Within r2SCAN+SOC, the (100) surface of BaPdSn3 [I4mm] (9.8 Å film) (remark: doubtful: it includes the strain energy of another functional's geometry) is found to have a surface energy per unit area of 0.63 J/m^2. Within MACE-MPA-0 (machine-learned potential), Cd₂Mg₂S₃Te(112̄0) surface [R3m] (6.3 Å thick film) is found to have a surface energy per unit area of 0.36 J/m^2. A Si-on-Al substitution in AlHf₂ [I4/mcm] (x_Si = 25%) was studied in mBEEF, where its electronic DOS in a window of about ±0.4 eV centered on the Fermi energy equals 0.901 states/eV per atom. Within HSE03, a neutral O vacancy (next to 2 Nb) in TaNbO5 [Pm] (28-atom cell) (remark: doubtful: the moment doesn't fit the electron count, so bands are partly filled on this k-mesh) is found to have a computed largest Eg near the Fermi energy of 2.623 eV, a computed HOMO-LUMO gap of 0.000 eV, a total spin magnetic moment of the cell of 0.750 Bohr magnetons and a maximum local spin moment of 0.436 Bohr magnetons.